{"formula": "Mn_Ru at the Σ5 (310)[001] STGB of CsCl-type RuAl", "case": "solute coverage of one atom per 0.84 nm²", "xc": "RPBE", "remark": "not checked against measurements", "ΔE_seg for the lowest-energy segregation site, bulk RuAl substitutional reference (negative = attractive) [eV]": -0.34}